Simulation summary

crystal	method	remark	result
CH3NH2* → CH3* + NH2* on Ru(10-11)	harmonic transition-state theory on r²SCAN+rVV10//rev-vdW-DF2	the same calculation in rev-vdW-DF2 missed its lab check on barriers	log10 k_fwd (s⁻¹) at 200 °C -4.2; log10 k_fwd (s⁻¹) at 300 °C -1.2; log10 k_fwd (s⁻¹) at 400 °C 1.0; log10 of the site-normalized backward rate constant in s⁻¹ at unit coverages, 300 °C -10.4; log10 of the reaction probability per incident gas molecule at 300 °C -4.5
step in which adsorbed CH2C(O)CHC(C)O and adsorbed O react to give adsorbed CH2C(O)CC(C)O and adsorbed OH on Mo(321)	harmonic transition-state theory on optB88-vdW//rev-vdW-DF2	the same calculation in rev-vdW-DF2 missed its lab check on barriers	log10 of the forward rate coefficient in s⁻¹ per surface site at 200 °C, for unit coverages of the reactants -3.7; log10 of the forward rate coefficient in s⁻¹ per surface site at 300 °C, for unit coverages of the reactants -0.7; log10 of the forward rate coefficient in s⁻¹ per surface site at 400 °C, for unit coverages of the reactants 1.4; log10 of the site-normalized backward rate constant in s⁻¹ at unit coverages, 300 °C 6.6